First-principles data

β-Si3N4(0001) with 6.0 OH and 6.0 NH per nm², inhibitor layer of (dimethylamino)trimethylsilane (bound by SiMe3(NMe2) + H* → SiC3H9* + C2H7N), 1.50 nm² cell / r2SCAN+rVV10 (remark: this method missed its lab check on layers' densities and losses; the slab has a lower form) / reaction energy per added molecule (from 0 to 0.7 per nm²): -1.01 eV / reaction energy per added molecule (from 0.7 to 1.3 per nm²): -1.05 eV / reaction energy per added molecule (from 1.3 to 2 per nm²): -1.04 eV / reaction energy per added molecule (from 2 to 2.7 per nm²): -0.11 eV
a-SiO2 slab with 4.1 surface OH per nm², reaction [C2H3O2]* + Ru(dmpd)2 → dmpd* + [C2H3O2]Ru(dmpd) (Ru(dmpd)2 = bis(2,4-dimethylpentadienyl)ruthenium) at a full inhibitor layer of acetic acid (bound by AcOH + OH* → C2H3O2* + H2O; 3.4 per nm²), less one molecule per cell,, A = 1.45 nm² per cell / r2SCAN+rVV10 (remark: not checked against measurements; a spectator ligand has slipped on or left its metal; one patch of a glass that a learned potential made; the slab has a lower form) / reaction energy (from the separated reactants to the adsorbed products): 0.64 eV